Calculated properties

When the second transition state in the aqueous cleavage of the B-O bond of B(OH)F-OSi(OH)3 (a cluster model of borosilicate glass) by OH⁻ with N(CH3)4⁺ (3 further explicit waters, etchant at 1 mol/L, its parts already together, associative path; at this point: B-O breaks) is calculated with B3LYP-D4/C-PCM, the boron–oxygen separation along the bond to the leaving group is 2.240 Å and the magnitude of the imaginary wavenumber is 146 cm-1.

When Sr at the Hf position paired with C at the O position (Sr(Hf)–C(O)) in ordered Hf₀.₅Zr₀.₅O₂ (space group No. 7) (polar orthorhombic phase, Hf and Zr in alternate (001) planes, charge +1, spin 1/2, on the O site with 2 Hf and 2 Zr at a mean 2.19 Å, about C1 symmetry, nucleus: O with 1 C at 1.38 Å, 2 Hf at 2.14 to 2.56 Å and 1 Zr at 2.31 Å, 1.38 Å from the atom with the most spin) is calculated with PBEsol on HSE06 geometries (remark: this charge is never the stable one), the isotropic ¹⁷O hyperfine constant A_iso is -2.98 MHz, the anisotropic ¹⁷O hyperfine coupling constant b (A∥ = a + 2b) is -14.5 MHz, the eQV_zz/h at the ¹⁷O nucleus is -6.19 MHz and the atomic spin population (Voronoi partitioning) is 0.092 electrons.

When a Ga atom (bonded to 4 O; 3.00 Å from the defect) at an O vacancy holding two H (charge 0; as two H on metals; the missing O was bonded to 2 Ga and 1 Zn; nearest metals Ga at 1.8 Å, Ga at 2.1 Å, Zn at 2.1 Å, Ga at 3.5 Å and Zn at 3.7 Å) in amorphous gallium-zinc oxide (1:1 Ga:Zn) is calculated with HSE06 on r2SCAN geometries (remark: such values missed their lab check; a learned potential made the glass), the ⁷¹Ga quadrupole coupling constant (C_Q) is 8.9 MHz.

When the etch step F(g) → F (on the site's own Si), with the surface's Si-Si parted (the first reaction of F• near the Si-Ge dimer bond of (*GeF)(*Si)2SiF) on Si₀.₅Ge₀.₅(100) 2×1 with a single F bonded to each dimer atom (Si site with starting neighbours F 1.59 Å, Si 2.35 Å, Si 2.36 Å, Ge 2.47 Å, cell area 1.22 nm²) is calculated with HSE06-D3(BJ)//r2SCAN+rVV10 (remark: this method missed its lab check on barriers; a barrierless path may exist; a lower path may exist; another bond may react more easily; its electronic state is in doubt; one random arrangement of the alloy; semilocal DFT tends to lower or remove radicals' barriers; the etchant has already bound at the start; the saddle may be that of another motion), the Ea (relative to an intermediate) is 0.45 eV and the energy of the transition state relative to the isolated reactants is -2.34 eV.

When RuHCl₃ + SiH₄ → RuH₂Cl₂ + SiH₃Cl (gas-phase ligand exchange) is calculated with ωB97X-D3(BJ) (remark: a ground state's spin is unsure), the entropy of reaction at 298 K and 1 bar is 27.4 J/(mol K) and the ΣZPE(products) − ΣZPE(reactants) is 0.5 kJ mol⁻¹.

When an In atom (bonded to 6 O and 1 H; to 6 O without the defect; 2.01 Å from the defect) at interstitial H (charge -1; as H on metal; nearest metals Zn at 1.9 Å, In at 2.0 Å, Zn at 2.1 Å, Zn at 2.8 Å and In at 3.3 Å) in amorphous In-Zn oxide (In:Zn = 2:1) is calculated with r2SCAN meta-GGA (remark: such values missed their lab check, which had only other elements; a learned potential made the glass; usually not the lowest form at this charge; the sign means little, as η is near 1), the C_Q (e²qQ/h) of ¹¹⁵In is 109 MHz and the ηQ is 0.96.

When Ca at the Al position paired with Ca at the Al position (Ca(Al)–Ca(Al)) in wurtzite aluminum nitride (charge +1, spin 3/2, about C1 symmetry, nucleus: Al with 4 N at 1.86 to 1.90 Å, 3.92 Å from the atom with the most spin) is calculated with HSE06 hybrid DFT (remark: the ground state is unsure; the isotropic part lacks core polarization), the smallest-magnitude principal value of the ²⁷Al hyperfine tensor is -8.81 MHz, the intermediate-magnitude principal value of the ²⁷Al hyperfine tensor is -9.51 MHz and the principal ²⁷Al hyperfine coupling of largest magnitude is -9.70 MHz.

When interstitial Ta in alpha-Al2O3 (space group R-3c) (charge +2, spin 1/2, about Ci symmetry, nucleus: Al with 6 O at 1.80 to 2.00 Å, 2.91 Å from the atom with the most spin, mean of 2 alike) is calculated with r2SCAN on HSE06 geometries (remark: this charge is never the stable one; the sign means little, as η is near 1), the quadrupole coupling constant CQ(²⁷Al) is 3.08 MHz.

We ran LAK on r2SCAN geometries on GaAlAs₂:Si (P-4m2, [Si] = 3.4×10²⁰ cm⁻³, 3.12% of Ga sites) (ordered alloy phase, periodic dopants in the neutral charge state, undoped r2SCAN lattice vectors, spin-orbit effects omitted) (remark: the same calculation in HSE06 missed its lab check) and found that its calculated energy gap change of the dopant-free host with an equal number of excess electrons in a homogeneous neutralizing background is -0.002 eV.

When gaseous InCl(OiPr) (name: chloro(isopropoxo)indium) is calculated with G0W0@ωB97X-D3(BJ)//ωB97X-D3(BJ) (remark: not checked against measurements), the IE of occupied level 13, numbered from the top with degenerate levels merged is 15.6 eV, the IE of occupied level 14, numbered from the top with degenerate levels merged is 16.2 eV, the IE of occupied level 15, numbered from the top with degenerate levels merged is 19.3 eV, the IE of occupied level 16, numbered from the top with degenerate levels merged is 22.7 eV, the IE of occupied level 17, numbered from the top with degenerate levels merged is 23.7 eV and the IE of occupied level 18, numbered from the top with degenerate levels merged is 24.3 eV.

When the reaction Ru(Me-amd)2(CO)2* → Ru(CH3NC(CH3)NCH2)(Me-amd)(CO)2* + H* on Ru(0001) (Me-amd: N,N'-dimethylacetamidinate) is calculated with rev-vdW-DF2, the ν‡ (magnitude of the imaginary frequency, fixed slab) is 860 cm-1 and the zero-point vibrational energy correction to the forward reaction barrier is -0.13 eV.

We ran HSE06 on r2SCAN+rVV10 geometries on layered hexagonal (held flat) AlN with Be on 12.5% of the cation sites and Sn on 12.5% of the cation sites (stress-free, one quasi-random Al36Be6Sn6N48 cell) (remark: this method missed its lab check) and found that its calculated E_gap (counting any defect levels) is 2.62 eV.

We ran PBEsol + non-self-consistent spin-orbit coupling on rescaled r2SCAN geometries on an unsupported 1.13-nm-thick nanosheet with (100) faces, made of hafnium mononitride (space group No. 225) (5-atomic-layer-thick film) and found that its N(EF) is 0.266 states/(eV atom).

When OH on a fluorinated rutile GeO₂(110) slab with 5.6 terminal and 5.6 bridging F per square nanometre (non-dissociative adsorption, θ = 0.93 nm⁻²) is calculated with RPBE-D3//r2SCAN+rVV10 (remark: not checked against measurements; depends on the slab's thickness), the adsorption energy E_ads (negative = exothermic) is -0.23 eV.

We ran DD-RSH-CAM on Au on Zr's site in Pb2ZrTiO6 (space group R3m) (remark: spin-orbit coupling matters here, and is left out; less sure for a partly filled d or f shell) and found that its charge-state transition level (+/−) referenced to the VBM is 1.17 eV and its charge-state transition level (+/−) under the CBM is 3.24 eV.

We ran r2SCAN ΔSCF on r2SCAN+rVV10 geometries on a surface O atom (bonded to H and Si, and to Ga of the adsorbate; accepting an H bond from N, donating an H bond to N; 0.1 Å below the adsorbate-free surface's top heavy atom) beside intact adsorbed GaMe3 on β-Si₃N₄(0001) slab terminated by 6.0 OH and 6.0 NH per square nanometer of surface (0.67 nm⁻² coverage) (remark: its lab check passed, but had no case like this; the surface is metastable, as it has a lower form) and found that its BE(O 1s) relative to E_vac of the surface prior to adsorption (single-line experimental calibration) is 538.10 eV.

We ran r2SCAN meta-GGA on interstitial Ni paired with substitutional In (Niᵢ–In(Si)) in silicon-I (lowest formation energy configuration for each q) and found that its relaxation volume in charge state 0 is 16.8 Å³, its biaxial strain coefficient of the defect formation energy ((001) plane, tensile positive), lowest value over all orientations, charge state 0 is -153 meV/%, its max. slope of formation energy vs. (001) biaxial tensile strain across orientational variants of the defect, charge 0 is -81 meV/%, its rate of change of the formation energy with uniaxial-stress tensile strain along [110], q = 0, lowest value over orientations is -88 meV/% and its strain sensitivity of the defect formation energy under [110] uniaxial tensile stress, signed maximum over orientations (q = 0) is 12 meV/%.

We ran HSE06 hybrid DFT on Si at the Ga position paired with Be at the Ga position (Si(Ga)–Be(Ga)) in monoclinic gallia (charge +1, spin 1/2, on the Ga site with 4 O at a mean 1.84 Å and the Ga site with 4 O at a mean 1.84 Å, about Cs symmetry, nucleus: Ga with 4 O at 1.83 to 1.87 Å, 3.37 Å from the atom with the most spin, mean of 2 alike) and found that its nuclear quadrupole coupling constant (NQCC) of gallium-69 is 22.5 MHz, its quadrupolar asymmetry parameter ηQ is 0.17 and its atomic spin population (Voronoi partitioning) is 0.000 electrons.

We ran HSE06 hybrid DFT on Bi at the B position (Bi(B)) in cubic boron arsenide (overall spin moment 1 μB when the defect charge is +1, 0 μB when it is 0) and found that its ΔQ (+1/0) is 5.54 amu^½ Å and its ΔR_max between charge states +1 and 0 is 0.40 Å.

When Cd diffusing by the vacancy mechanism in zirconium monocarbide (space group No. 225) (C-site substitutional–vacancy pair, vacancy also on the C site) is calculated with RPBE on r2SCAN geometries (remark: not checked against measurements), the solute–vacancy binding energy (positive = attractive) is 0.13 eV.

We ran r2SCAN meta-GGA on an In dangling bond (backed by two P and one O) with added F near the interface of HfO2 on In-terminated InP(001) (1.0 Å into the InP from interface 2, the lower cation-terminated (001) face of InP against HfO2) (remark: one site in one model; the carrier is trapped on other atoms nearby; the site was built around H, so may be tight; a lower structure may be missing; not checked against measurements) and found that its energy required to remove the F atom to a free neutral atom at fixed defect charge 0 is 5.21 eV.

We ran r2SCAN-D4//rev-vdW-DF2 on the sublimation 1/2 Cd2(C7H14NS2)4(s) → CdC14H28N2S4(g) (C7H14NS2 has SMILES CC(C)N(C(=S)[S-])C(C)C) (molecular solid, space group: P21/c, formula units per primitive cell: 2) (remark: the same calculation in rev-vdW-DF2 missed its lab check on differences between like compounds) and found that its static energy of sublimation ΔE_sub, phonons and molecular vibrations excluded is 167.9 kJ mol⁻¹ and its subl. enthalpy (298 K) is 164.6 kJ mol⁻¹.

When an O atom (bonded to 3 Si at 1.89 to 1.92 Å; 0.3 Å from the defect's centre; 0.9 Å into the 4H-SiC from the interface at the Si face (0001) of 4H-SiC) at a C vacancy (charge +2; 1.3 Å into the 4H-SiC from the interface at the Si face (0001) of 4H-SiC) in a stack of 4H-SiC/SiO₂ heterostructure formed on the polar faces is calculated with PBEsol ΔSCF on HSE06 geometries (remark: atoms' shifts narrowly missed their lab check; one small model of the interface; atoms move off their sites; includes this model's interface dipole), the O 1s core-level shift with respect to the mean binding energy in the interior of a-SiO₂ without the defect is 1.41 eV, the O 1s initial-state shift with respect to the average binding energy in the interior of the amorphous SiO₂ without the defect is 3.26 eV and the ΔBE(O 1s), final-state component, w.r.t. avg. BE inside defect-free a-SiO₂ is -1.85 eV.

We ran optB88-vdW on rev-vdW-DF2 geometries on an ordered monolayer of the alkyne C12H5F17 (R-C≡CH → RCC* + ½ H2, R = 1H,1H,2H,2H-perfluorodecyl) on pristine Ni(111) (coverage 3.21 molecules nm⁻², 1 per surface cell) (remark: not checked against measurements; uncertain by about 0.2 μB) and found that its m_spin(coated FM slab) − m_spin(uncoated FM slab) is -1.3 μB per molecule.

When a Zn atom (bonded to 4 O; 3.48 Å from the defect) at an O vacancy holding one H (charge +1; as H on metal; the missing O was bonded to 2 Ga and 1 Zn; nearest metals Ga at 1.7 Å, Ga at 1.7 Å, Zn at 2.6 Å, Ga at 3.5 Å and Zn at 3.5 Å) in non-crystalline In–Ga–Zn oxide with [In]:[Ga]:[Zn] = 2:3:1 is calculated with HSE06 on r2SCAN geometries (remark: such values missed their lab check; a learned potential made the glass; includes a lasting rearrangement of the glass), the ⁶⁷Zn quadrupolar coupling constant C_Q is 12.3 MHz.

When the ligand transfer F* + AlCl2(CH3) → Cl* + AlFCl(CH3), which hands Cl to a top Sn atom (originally bonded to 5 O and 1 F) on fluorinated (110) face of rutile-phase SnO₂ carrying 9.3 fluorine atoms per square nanometer (1.29 nm² surface cell) is calculated with RPBE//r2SCAN+rVV10 (remark: r2SCAN+rVV10 missed its lab check on barriers; a lower path may exist; sensitive to the slab's thickness; the product has a lower form), the max_(i<j) (Ej − Ei) along the reaction path, including desorption is 1.72 eV.

We ran HSE06 hybrid DFT on Ga hopping between interstitial positions in zirconium orthosilicate (space group No. 141) (path: the lowest for long-range travel along one line, charge +3) (remark: not checked against measurements) and found that its lowest principal value of the migration dipole tensor, P_saddle − ⟨P_ground⟩ with the ground state averaged over its orientations (positive when it dilates the lattice) is 0.2 eV, its middle eigenvalue of ΔP = P_saddle − ⟨P_ground state⟩, with ⟨ ⟩ the average over orientations (positive for lattice expansion) is 2.8 eV and its highest principal value of the activation elastic dipole tensor (saddle point minus orientation-averaged ground state, positive for expansion) is 3.4 eV.

We ran HSE06 hybrid DFT on Si at the B position paired with Si at the B position (Si(B)–Si(B)) in h-boron nitride (space group No. 194) (at the measured lattice, charge +1, spin 1/2, about C1 symmetry, nucleus: B with 3 N at 1.43 to 1.46 Å, 2.63 Å from the atom with the most spin) and found that its ¹¹B quadrupolar coupling constant CQ is 3.68 MHz, its quadrupolar asymmetry parameter ηQ is 0.06, its atomic spin population (Voronoi partitioning) is 0.005 electrons and its Np↑ − Np↓ in the atom's PAW sphere is 0.002 electrons.

When the thermal ALD cycle W(CO)₆ / purge / HCOOH / purge for W on W(110) (doses: 10 Pa for 2 s then 100 Pa for 10 s, with 5 s purges) is calculated with a mean-field microkinetic model on r2SCAN+rVV10//rev-vdW-DF2 (worse than guessing on published processes) (remark: this model missed its lab check; the model has no sink for the precursor's carbon, so any that stays limits growth; saturation is unsure, as dense layers rebuild the surface; self-limited growth, with solid WO2 favoured), the net growth per cycle (GPC) of W at 400 °C is 1.2 atoms/nm².

We ran r2SCAN+rVV10//rev-vdW-DF2 on CH₃O(ads) on Rh(211) with an initial EtCp coverage of 1.7 per nm² (surface cell area 1.78 nm²) (remark: the same calculation in rev-vdW-DF2 missed its lab check on clean surfaces; the slab's lower magnetic state isn't used; the clean surface's cell may differ in width) and found that its adsorption energy difference from the bare surface (positive if weaker) is 0.01 eV.

When a C atom (in C2H6OSSb; bonded to 3 H and C) of the adsorbed product of the step O-Sb(OEt)2* + H2S → O-Sb(OEt)(SH)* + EtOH (earlier: Sb(OEt)3 binds at O-H and loses OEt as EtOH) on SiO₂(101) (α-cristobalite, single SiOH: 4.9 nm⁻²) (0.61 nm⁻² coverage) is calculated with r2SCAN on r2SCAN+rVV10 geometries (remark: the product may have lower forms; less sure, as electrons probably drifted into a level that the hole pulls down), the QTAIM charge of C in the presence of the core hole, including the hole's charge is -1.08 e and the change in adsorbate Bader electron population from the ground state to the core-hole state (overestimates electron transfer) is 0.06.

When an O atom (bonded to 2 Ga and 1 Zn; 2.83 Å from the defect) at interstitial H (charge -1; as H on metal; nearest metals Ga at 1.6 Å, Ga at 2.7 Å, Zn at 2.8 Å, Zn at 3.0 Å and Ga at 3.0 Å) in amorphous gallium-zinc oxide (2:1 Ga:Zn) is calculated with LAK on r2SCAN geometries (remark: such values missed their lab check; a learned potential made the glass; usually not the lowest form at this charge; includes a lasting rearrangement of the glass), the ¹⁷O NMR quadrupolar coupling parameter C_Q is 3.31 MHz.